DFT results

We ran GGA-PBEsol on Ge2SSe (space group P4/mmm) and found that its length of lattice vector a is 3.861 Å, its unit-cell edge length c is 5.455 Å, its calculated density is 5.235 g/cc and its average nearest-neighbor distance is 2.727 Å.

We ran HSEsol on tetragonal Nd2NiO4 (space group I4/mmm) (remark: not the ground state) and found that its calculated band gap is 0.00 eV.

We ran r²SCAN on orthorhombic TaTiRu2Co2 (space group Imm2) and found that its maximum distance from Ru to its first-shell neighbors is 2.920 Å.

We ran SevenNet-0 (machine-learned potential) on monoclinic Cd3ZnSe4 (space group Cm) (biaxial ε∥ = +2%, (010) plane) and found that its strain energy per atom is 4.769 meV atom⁻¹ and its half-trace of the in-plane stress tensor (compression negative) is 1.369 GPa.